| crystal | case | functional | F 2p character of the orbital vacated on vertical ionization [%] | Mo 4d character of the orbital vacated on vertical ionization [%] | C 2p character of the orbital vacated on vertical ionization [%] | C 2s character of the orbital vacated on vertical ionization [%] | ionized-orbital character not attributable to occupied free-atom shells (vertical ionization) [%] | r_rms (ionized orbital, vertical ionization) [Å] |
|---|---|---|---|---|---|---|---|---|
| gaseous Mo(CF3)F5 | name: pentafluoro(trifluoromethyl)molybdenum | ωB97M-V//ωB97X-D3(BJ) | 50 | 22 | 15 | 6 | 5 | 1.7 |